With RPBE on rescaled r2SCAN geometries, we obtain for a substrate-free layer, 4.05 nm thick, parallel to the (111) plane of Au (Fm-3m) (number of atomic layers: 17, T: 300 K, transport axis: [1-21]) (remark: not checked against measurements) a ballistic conductance per unit width at E − E_F = -0.2 eV of 41.4 G₀/nm, a ballistic conductance per unit width at E − E_F = -0.1 eV of 41.9 G₀/nm, a ballistic conductance per unit width at E − E_F = +0.1 eV of 43.0 G₀/nm and a ballistic conductance per unit width at E − E_F = +0.2 eV of 43.3 G₀/nm. With transition-state theory on ωB97M-V//r2SCAN+rVV10, we obtain for the reaction C3H8Cl2NSi* + H* → C3H9Cl2NSi at a full inhibitor layer of trichloro(propyl)silane (bound by Si(nPr)Cl3 + H* → SiC3H7Cl2* + HCl; 2.6 per nm²) on amorphous Si3N4 film surface with NH2 and NH site densities of 4.3 and 4.3 nm⁻², respectively (1.16 nm² of surface per supercell) (remark: r2SCAN+rVV10 missed its lab check on layers' densities and losses; its edge-sharing tetrahedra may be unusually reactive; one patch of a glass that a learned potential made; other bonds change too; the loss may only thin the layer; the slab has a lower form) a log10 of net reaction events per site per second at 150 °C, disregarding competing reactions of -20.8, a log10 of net reaction events per site per second at 250 °C, disregarding competing reactions of -14.1, a log10 of net reaction events per site per second at 350 °C, disregarding competing reactions of -9.6 and a log10 of net reaction events per site per second at 450 °C, disregarding competing reactions of -6.4. With r2SCAN, we obtain for interstitial H in a non-crystalline In-Ga-Zn mixed oxide (In:Ga:Zn = 4:2:3 by moles of metal) (mean for O sites with a first coordination shell of 1 In, 2 Ga and 1 Zn) (remark: a learned potential made the glass; not checked against measurements) a ΔE relative to the O-site average, q = +1 of 0.21 eV. Calculations on CCHCHCHC* on Al-terminated Al3Ti(110) with rev-vdW-DF2 yield a net atoms-in-molecules (AIM) charge of the adsorbate of -3.92 e, an adsorption-induced work function shift Δφ for a surface area of 1.4 nm² per adsorbate of -0.26 eV and a harmonic ν_max of the adsorbate of 3073 cm^-1. Calculations on the reaction Ti-O + H2O → Ti-OH + H-O of one molecule with one Ti-O bond in SrTiO3 with an amorphous structure (for cleavage of one typical 1.87 Å bond between the Ti under attack (bound to 4 O) and the departing O (bound to 2 Ti and 2 Sr, at 89°, 91° and 136° to that bond)) with r2SCAN+rVV10 (remark: this method missed its lab check on reaction energies; a learned potential made the glass; other bonds change too; the search is unsure in glasses with a metal) yield a ΔG of reaction at 25 °C, 1 bar per gas of 0.19 eV, a ΔG of reaction at 400 °C, 1 bar per gas of 0.82 eV and a ΔG of reaction at 900 °C, 1 bar per gas of 1.62 eV. With r2SCAN+rVV10, we obtain for Ni_6 cluster on α-cristobalite SiO2(101) with 4.9 single silanols per nm² (remark: this method missed its lab check; reactions weren't searched for, so a lower one may exist) a relative energy of the surface-bond-cleaving geometry versus the lowest-lying intact geometry of -1.36 eV. With HSE06 on r2SCAN geometries, we obtain for a Zn atom (bonded to 4 O at 1.92 to 2.03 Å) in amorphous In-Ga-Zn oxide (In:Ga:Zn = 1:1:4) (defect-free, quenched sample 3) (remark: such values missed their lab check; a learned potential made the glass) a nuclear quadrupole coupling constant C_Q of ⁶⁷Zn of -19.0 MHz. With r2SCAN on r2SCAN+rVV10 geometries, we obtain for one Ne atom in amorphous Al2O3 (remark: not checked against measurements; a learned potential made the glass) a solution energy at the most stable site (relative to the free gas, negative if bound, median of 5 cells) of 0.29 eV. With HSE06, we obtain for a complex of an O monovacancy and an O monovacancy in wurtzite BeO (minimum-energy configuration at every charge state) (remark: not checked against measurements) an ε(+1/0) − E_VBM at ΔV/V = -1.5% (hydrostatic) of 4.037 eV, an ε(+1/0) − E_VBM at ΔV/V = +1.5% (hydrostatic) of 4.182 eV, a thermodynamic transition level ε(+1/0) relative to the valence band maximum under -2% biaxial strain in the (001) plane of 3.955 eV, a thermodynamic transition level ε(+1/0) relative to the valence band maximum under +2% biaxial strain in the (001) plane of 4.164 eV, a thermodynamic transition level (+1/0) relative to the valence band maximum, uniaxial stress along [100] giving -1% strain, energetically preferred orientation of 4.090 eV and a thermodynamic transition level (+1/0) relative to the valence band maximum, uniaxial stress along [100] giving +1% strain, energetically preferred orientation of 4.124 eV. Calculations on a neutral Rh atom interacting with a neutral Pb atom in vacuum (lowest state found, head-on (180° c.m. scattering), c.m. energies) with scalar-relativistic PBE0 (remark: not checked against measurements; lacks spin-orbit coupling, which matters here) yield a classical turning point at 1 eV of 1.976 angstrom, a classical turning point at 3 eV of 1.895 angstrom, a classical turning point at 10 eV of 1.734 angstrom, a classical turning point at 30 eV of 1.529 angstrom, a classical turning point at 100 eV of 1.261 angstrom and a classical turning point at 300 eV of 1.005 angstrom. With r2SCAN-D4//ωB97X-D3(BJ), we obtain for gaseous TaBr⁺ (quartet, cation of: tantalum monobromide) (remark: the doublet is spin-contaminated, so the true gap may differ much) a doublet-state electronic energy with respect to the quartet state of 0.32 eV. Calculations on a neutral He atom interacting with a neutral Pd atom in vacuum (lowest state found, head-on (180° c.m. scattering), c.m. energies) with scalar-relativistic Hartree-Fock (remark: not checked against measurements) yield a classical turning point at 1000 eV of 0.2727 angstrom and a classical turning point at 3000 eV of 0.1535 angstrom. Calculations on the metal atom (of those within 4 Å) whose 1s level changes most at interstitial H (charge +1) in amorphous In-Ga-Zn oxide (In:Ga:Zn = 2:2:1) with r2SCAN ΔSCF (remark: not checked against measurements; a learned potential made the glass; without the cell's charged background, about 0.2 eV higher per unit of positive charge; some sites include a lasting rearrangement of the glass) yield a mean Ga 2p core-level binding-energy shift over 11 Ga sites (relative to the Ga mean in the defect-free film) of 0.38 eV, a lowest Ga 2p binding energy shift among 11 Ga sites with respect to the Ga average in the defect-free film of -0.11 eV, a Ga 2p core-level binding energy shift relative to the Ga average in the defect-free film (maximum over 11 sites where the atom is Ga) of 0.94 eV, a ΔE_B(Ga 2p) relative to the Ga average in the defect-free film (mean of the 8 sites coordinated to 4 O) of 0.37 eV, a ΔE_B(Ga 2p) relative to the Ga average in the defect-free film (mean of the 3 sites coordinated to 5 O) of 0.41 eV and a mean In 3d core-level binding-energy shift over 11 In sites (relative to the In mean in the defect-free film) of 0.25 eV. With scalar-relativistic r2SCAN, we obtain for an isolated pair of neutral Ar and Pb atoms (lowest electronic state found, head-on collision, by centre-of-mass energy) (remark: not checked against measurements; lacks spin-orbit coupling, which matters here) a classical turning point at 1 eV of 2.364 angstrom, a classical turning point at 3 eV of 2.101 angstrom, a classical turning point at 10 eV of 1.783 angstrom, a classical turning point at 30 eV of 1.483 angstrom and a classical turning point at 100 eV of 1.156 angstrom. With r2SCAN+rVV10, we obtain for the reaction HfCl3* → HfCl2* + Cl* (further dissociation; following HfCl4 → HfCl3* + Cl*; the grafted Hf is bonded to three O of the surface) on bare anatase TiO2 (101) slab (slab model with a 1.16 nm² lateral cell) a zero-point energy correction to the activation energy of 0.00 eV and a zero-point correction to ΔE_rxn of 0.00 eV. Calculations on an O atom (bonded to 1 In, 2 Ga and 1 Zn; 3.04 Å from the defect) at interstitial H (charge +1; as a hydroxyl; nearest metals Ga at 2.4 Å, Ga at 2.4 Å, Zn at 2.4 Å, Ga at 2.7 Å and Zn at 2.9 Å) in amorphous In-Ga-Zn oxide (In:Ga:Zn = 1:2:1) with r2SCAN (remark: such values missed their lab check; a learned potential made the glass) yield a C_Q (e²qQ/h) of ¹⁷O of -1.77 MHz and an asymmetry η_Q of the quadrupole coupling tensor of 0.69.